Simulation summary

optB88-vdW//rev-vdW-DF2 run on reaction Hf(cyclo[CCHCHCHCH])Cp(NH)* → HfCp(NH)* + cyclo[CCHCHCHCH]* on Hf/N-terminated HfN(100) (remark: the same calculation in rev-vdW-DF2 missed its lab check) finished: barrier height from the adsorbed reactant to the transition state = 1.17 eV
HSE06-D3(BJ)//r²SCAN+rVV10 run on NH2/NH-terminated β-Si3N4(0001) (6.0 NH2/nm², 6.0 NH/nm²), etch step (*N)2SiF2 + CHF3(g) → (*N)SiF3 + *N(CHF2) (CHF3 breaking the Si-N back bond; once the site has reacted with 1 HF; the site also has a dative bond to *NH2), A_cell = 1.50 nm² finished: calculated electronic band gap of the thin slab prior to the step, with surface states included = 4.39 eV, position of the slab's highest filled level prior to reaction, with the vacuum level set to zero = -5.19 eV, slab conduction band minimum (CBM) including surface states, relative to vacuum, before reaction = -0.80 eV, calculated thin-slab band gap including surface states at the transition state = 1.91 eV, calculated energy gap Eg of the thin slab with its surface states after reaction, before product desorption = 4.65 eV
HSE06 run on cubic Y2O3 (Ia-3), interstitial O next to interstitial O, charge +1, spin 1/2, about C1 symmetry, nucleus: O with 1 O at 1.46 Å and 3 Y at 2.23 to 2.43 Å, part of the defect, 2.72 Å from the atom with the most spin finished: isotropic hyperfine parameter a for ¹⁷O = 2.30 MHz, electron–nuclear dipolar coupling constant T for ¹⁷O (A∥ = A_iso + 2T) = -0.78 MHz, electric quadrupole interaction constant eQV_zz/h of O-17 = -18.0 MHz, asymmetry of the EFG tensor = 0.07, N↑ − N↓ in the atom's Voronoi cell = 0.003 electrons, site-projected net spin of p character (PAW sphere) = 0.003 electrons
harmonic transition-state theory on optB88-vdW//rev-vdW-DF2 run on MoO(OH)Br2* dissociation to MoOBr2* + OH* on Mo5Si3(110)-Si (remark: the same calculation in rev-vdW-DF2 missed its lab check on barriers) finished: log10 kf(200 °C) in s⁻¹ = 10.7, log10 kf(300 °C) in s⁻¹ = 11.3, log10 kf(400 °C) in s⁻¹ = 11.7, log₁₀(k_−1/s⁻¹), reverse step, per site with θ = 1 for each reacting adsorbate, T = 300 °C = 10.0
HSE06 ΔSCF on r²SCAN geometries run on amorphous In-Zn-O with In:Zn = 2:1, O atom (of a hydroxyl; neighbours In at 2.21 Å (which has 6 O), In at 2.23 Å (5 O); H at 0.986 Å; 0.99 Å from the defect) at an O vacancy holding two H (charge +2; as one H on metal and a hydroxyl; the missing O was bonded to 4 In; nearest metals In at 1.9 Å, In at 2.0 Å, In at 2.4 Å, In at 2.6 Å and In at 3.3 Å) (remark: a learned potential made the glass; includes a lasting rearrangement of the glass; without the cell's charged background, about 0.2 eV higher per unit of positive charge) finished: O 1s core-level shift (CLS) from the mean O binding energy in the pristine film = 1.27 eV
PBE0-D3(BJ) on r²SCAN+rVV10 geometries run on amorphous As2Se3, one H2 molecule, at one cell's bottleneck, centred 2.39 Å from the nearest atom of the undisturbed glass, closest contact H to Se 2.46 Å (remark: not checked against measurements; a learned potential made the glass; a lower path may be missing; the top is approximate, as no saddle converged) finished: activation energy for permeation, from the gas phase to the top of the easiest path through the glass = 0.29 eV, activation energy for diffusion, from the most stable site to the top of the easiest path through the glass = 0.45 eV
r2SCAN run on amorphous Ga-Zn-O with Ga:Zn = 5:1, Zn atom (bonded to 4 O; 3.07 Å from the defect) at interstitial H (charge +1; as a hydroxyl; nearest metals Ga at 2.3 Å, Zn at 2.3 Å, Ga at 2.6 Å, Ga at 2.7 Å and Ga at 2.8 Å) (remark: not checked against measurements; a learned potential made the glass; includes a lasting rearrangement of the glass; without the cell's charged background, about 0.2 eV higher per unit of positive charge; with the core hole its sign may differ) finished: initial-state Zn 1s core-level binding energy shift relative to the Zn average in the defect-free film = -0.15 eV, initial-state ΔBE(Zn 1s) vs. the same atom without the defect = -0.15 eV
DD-r²SCAN run on monoclinic zirconium(IV) oxide (P21/c, #14), vanadium substituting for Zr, μ_tot(q = -1) = 2 μB, μ_tot(q = -2) = 3 μB (remark: such barriers missed their lab check, and real ones can be far lower) finished: Marcus barrier height for electron trapping at the defect with charge -1 = 0.01 eV
r²SCAN+rVV10 + harmonic transition-state theory on rescaled r²SCAN geometries and vibrations run on hafnium metal (Hf) (P63/mmc, #194), F diffusing interstitially, along the axis of minimum mobility, little anisotropy (remark: not checked against measurements) finished: log10 diffusivity (m²/s, T = 100 °C) = -27.2, log10 diffusivity (m²/s, T = 400 °C) = -18.0, log10 diffusivity (m²/s, T = 800 °C) = -13.7, activation energy for diffusion from the Arrhenius slope at 400 °C = 1.53 eV, log10 of the diffusion pre-exponential factor D0 (m²/s) at 400 °C = -6.5
PBE0-D3(BJ)/SMD//B3LYP-D4 with no outer waters run on aqueous conversion of [Hf(C4H5NO4)(OH)2(H2O)3] (dodecahedral, singlet, ligand bound by 1 amine N and 2 carboxyl O) to [Hf(C4H5NO4)(OH)2(H2O)2] (pentagonal bipyramidal, singlet, ligand bound by 1 amine N and 2 carboxyl O), balanced by liquid water; ligand, in any protonation state: iminodiacetate (remark: not checked against measurements) finished: standard Gibbs energy change (ΔG°, 25 °C) = -27.6 kJ/mol
r²SCAN+rVV10 run on bare wurtzite ZnO(10-10), Hf atom (bonded to 4 Cl, and to 2 O of the surface) of intact adsorbed HfCl4, coverage 0.75 per nm² finished: min. Hf-Cl bond distance = 2.54 angstrom, longest Hf–Cl bond length = 2.57 angstrom, Hf–O bond length to the surface = 2.01 angstrom, Δz above the uppermost heavy atom of the adsorbate-free surface = 1.3 angstrom
TASK on r²SCAN geometries run on GaAlAs2:Se (P-4m2, [Se] = 3.4×10²⁰ cm⁻³, 1.56% of As sites), ordered-alloy model without spin-orbit coupling, periodic arrangement of neutral dopant atoms, undoped bulk r2SCAN cell dimensions (remark: not checked against measurements) finished: doping-induced shift of the lowest level of the split conduction band edge = -0.083 eV, spectral weight of the lowest CBM-derived level = 44 %, E(2nd-lowest split CBM level, doped) − E_CBM(undoped) = -0.026 eV, spectral weight carried by the second-lowest level arising from the conduction-band-edge splitting = 49 %
r²SCAN on HSE06 geometries run on w-aluminium nitride, Hf–Hf complex (Hf_Al–Hf_Al), charge -1, spin 1/2, about Cs symmetry, nucleus: Al with 4 N at 1.80 to 1.90 Å, 3.2 Å from the atom with the most spin, mean of 2 alike (remark: the isotropic part lacks core polarization) finished: a_iso(²⁷Al) = 18.1 MHz, axial part b of the aluminum-27 hyperfine interaction (A∥ = A_iso + 2b) = 1.30 MHz
rev-vdW-DF2 on r²SCAN+rVV10 geometries run on non-crystalline Sc2O3, one H2 molecule, lowest-energy site in one cell, centered 2.01 Å from the nearest atom of the pristine glass, shortest contact H–O 1.98 Å (remark: not checked against measurements; a learned potential made the glass; for the intact gas, which may also react with the glass) finished: gas insertion energy E_ins (w.r.t. the free gas, negative for binding) = 0.50 eV
r²SCAN + T-matrix and Boltzmann transport run on c-diindium trioxide, La substituting for In, indium site of C2 point symmetry, charge q = +2, scattering from mobile carriers omitted, [defect] = 1 × 10²⁶ m⁻³ (remark: this method missed its lab check on dopants that give free carriers; the defect's scattering is probably a little low; rough, as an atom is too loosely held to be harmonic) finished: mean inverse phonon lifetime at 0.5 THz from defect-induced force-constant changes alone = 1.4 ns⁻¹, mean inverse phonon lifetime at 1 THz from defect-induced force-constant changes alone = 57 ns⁻¹, mean inverse phonon lifetime at 1.5 THz from defect-induced force-constant changes alone = 160 ns⁻¹, mean inverse phonon lifetime at 2 THz from defect-induced force-constant changes alone = 96 ns⁻¹, mean inverse phonon lifetime at 3 THz from defect-induced force-constant changes alone = 120 ns⁻¹, mean inverse phonon lifetime at 4 THz from defect-induced force-constant changes alone = 98 ns⁻¹
HSE06 on r²SCAN geometries run on amorphous In-Ga-O with In:Ga = 1:2, Ga atom (bonded to 5 O at 1.85 to 2.08 Å), quenched sample no. 4, free of defects (remark: such values missed their lab check; a learned potential made the glass) finished: C_Q(⁷¹Ga) = -11.9 MHz